| Compound | Symmetry | Theory | Result |
|---|---|---|---|
| monoclinic Al2GaScO6 | C2/c | r²SCAN | root-mean-square displacement of Sc along one axis at 298 K 0.066 Å; root-mean-square displacement of Ga along one axis at 298 K 0.066 Å; root-mean-square displacement of Al along one axis at 298 K 0.062 Å; root-mean-square displacement of O along one axis at 298 K 0.071 Å |
| CsRb3Se2 | Pmc21 | r2SCAN+rVV10 | root-mean-square displacement of Cs along one axis at 298 K 0.180 Å; root-mean-square displacement of Rb along one axis at 298 K 0.184 Å; root-mean-square displacement of Se along one axis at 298 K 0.166 Å |
| rhombohedral Hg3B2O6 | R-3c | r2SCAN+rVV10 | root-mean-square displacement of Hg along one axis at 298 K 0.114 Å; root-mean-square displacement of B along one axis at 298 K 0.106 Å; root-mean-square displacement of O along one axis at 298 K 0.124 Å |
| rhombohedral La2SF4 | R-3m | r²SCAN | root-mean-square displacement of La along one axis at 298 K 0.076 Å; root-mean-square displacement of S along one axis at 298 K 0.095 Å; root-mean-square displacement of F along one axis at 298 K 0.108 Å |